Ta$_{4}$Nb$_{5}$W in Amm2 | PET-MAD-S 1.6 (machine-learned potential) | Hill-averaged shear modulus G$_{H}$: 29.37 GPa | isotropic Young's modulus in the Voigt–Reuss–Hill (VRH) scheme: 81.76 GPa | maximum zone-centre vibrational frequency of the computational cell: 177.8 cm^-1 | mixing energy relative to Ta$_{2}$W$_{3}$ and Ta$_{2}$Nb$_{3}$ in the I4/mmm structure: 1.775 meV atom⁻¹ | Poisson's ratio from the Hill-averaged bulk and shear moduli: 0.392 | polycrystalline longitudinal elastic wave velocity v$_{l}$: 3.607 km s⁻¹
PdPtNi$_{4}$B$_{2}$ in Amm2 | PET-OMat-S (machine-learned potential) | Hill-averaged shear modulus G$_{H}$: 55.63 GPa | isotropic Young's modulus in the Voigt–Reuss–Hill (VRH) scheme: 153.4 GPa | maximum zone-centre vibrational frequency of the computational cell: 547.5 cm^-1 | mixing energy relative to PtNi$_{2}$B and PdNi$_{2}$B in the Cmcm structure: -1.200 meV atom⁻¹ | Poisson's ratio from the Hill-averaged bulk and shear moduli: 0.379 | polycrystalline longitudinal elastic wave velocity v$_{l}$: 5.112 km s⁻¹
InO in I4/mmm | r2SCAN | Hill-averaged shear modulus G$_{H}$: 26.74 GPa | isotropic Young's modulus in the Voigt–Reuss–Hill (VRH) scheme: 73.43 GPa | C$_{11}$: 119.1 GPa | C$_{12}$: 109.5 GPa | C$_{13}$: 58.91 GPa | C$_{33}$: 174.0 GPa
Sb2OSSe in C2/m | rVV10 | Hill-averaged shear modulus G$_{H}$: 16.32 GPa | isotropic Young's modulus in the Voigt–Reuss–Hill (VRH) scheme: 41.27 GPa | Poisson's ratio from the Hill-averaged bulk and shear moduli: 0.264
ordered Sr$_{1.5}$Ca$_{0.5}$Zn in P4mm | MACE-MPA-0 (machine-learned potential) | Hill-averaged shear modulus G$_{H}$: 13.91 GPa | isotropic Young's modulus in the Voigt–Reuss–Hill (VRH) scheme: 34.33 GPa | C$_{11}$: 45.88 GPa | C$_{12}$: 8.99 GPa | C$_{13}$: 12.37 GPa | C$_{33}$: 34.91 GPa
Ra$_{2}$TeH$_{2}$ in I4/mmm | r2SCAN | Hill-averaged shear modulus G$_{H}$: 16.47 GPa | isotropic Young's modulus in the Voigt–Reuss–Hill (VRH) scheme: 41.71 GPa | C$_{11}$: 64.08 GPa | C$_{12}$: 12.78 GPa | C$_{13}$: 18.65 GPa | C$_{33}$: 42.51 GPa
CaZnCl$_{4}$ in I4$_{1}$/a | SevenNet-0 (machine-learned potential) | Hill-averaged shear modulus G$_{H}$: 11.91 GPa | isotropic Young's modulus in the Voigt–Reuss–Hill (VRH) scheme: 32.00 GPa | C$_{11}$: 63.79 GPa | C$_{12}$: 27.68 GPa | C$_{13}$: 23.20 GPa | C$_{33}$: 40.32 GPa
LaYAg$_{2}$ in P4/mmm | PET-OMat-S (machine-learned potential) | Hill-averaged shear modulus G$_{H}$: 20.40 GPa | isotropic Young's modulus in the Voigt–Reuss–Hill (VRH) scheme: 54.60 GPa | C$_{11}$: 75.77 GPa | C$_{12}$: 44.44 GPa | C$_{13}$: 45.75 GPa | C$_{33}$: 83.91 GPa
CoPTe in Pbca | SevenNet-0 (machine-learned potential) | Hill-averaged shear modulus G$_{H}$: 31.91 GPa | isotropic Young's modulus in the Voigt–Reuss–Hill (VRH) scheme: 86.02 GPa | maximum zone-centre vibrational frequency of the computational cell: 335.3 cm^-1 | Poisson's ratio from the Hill-averaged bulk and shear moduli: 0.348 | polycrystalline longitudinal elastic wave velocity v$_{l}$: 4.354 km s⁻¹ | transverse sound velocity v$_{t}$ of the polycrystalline aggregate: 2.104 km s⁻¹
Rh4MnNiSe12 in P-1 | MACE-MPA-0 (machine-learned potential) | Hill-averaged shear modulus G$_{H}$: 33.18 GPa | isotropic Young's modulus in the Voigt–Reuss–Hill (VRH) scheme: 87.35 GPa | maximum zone-centre vibrational frequency of the computational cell: 202.2 cm^-1 | mixing energy relative to Rh$_{2}$NiSe$_{6}$ and Rh$_{2}$MnSe$_{6}$ in the C2/m structure: 0.819 meV atom⁻¹ | Poisson's ratio from the Hill-averaged bulk and shear moduli: 0.316 | polycrystalline longitudinal elastic wave velocity v$_{l}$: 4.218 km s⁻¹
YSc$_{2}$Hf$_{3}$CN$_{5}$ in Cm | PET-OMAD-S (machine-learned potential) | Hill-averaged shear modulus G$_{H}$: 161.7 GPa | isotropic Young's modulus in the Voigt–Reuss–Hill (VRH) scheme: 389.4 GPa | maximum zone-centre vibrational frequency of the computational cell: 654.7 cm^-1 | mixing energy relative to YSc$_{2}$Hf$_{3}$N$_{6}$ and YSc$_{2}$Hf$_{3}$C$_{6}$ in the C2/m structure: -55.72 meV atom⁻¹ | Poisson's ratio from the Hill-averaged bulk and shear moduli: 0.204 | polycrystalline longitudinal elastic wave velocity v$_{l}$: 6.858 km s⁻¹
Cs2NiH4 in I4/mmm | MACE-MPA-0 (machine-learned potential) | Hill-averaged shear modulus G$_{H}$: 5.59 GPa | isotropic Young's modulus in the Voigt–Reuss–Hill (VRH) scheme: 15.16 GPa | C$_{11}$: 23.65 GPa | C$_{12}$: 13.79 GPa | C$_{13}$: 13.84 GPa | C$_{33}$: 29.45 GPa